First-principles data

InGaZnO4 (amorphous), O atom (bonded to 2 In and 1 Ga at 1.85 to 2.08 Å), defect-free, quenched sample 8 by r²SCAN (remark: such values missed their lab check; a learned potential made the glass) -> nuclear quadrupole coupling constant C_Q of ¹⁷O 4.55 MHz, electric field gradient asymmetry parameter 0.38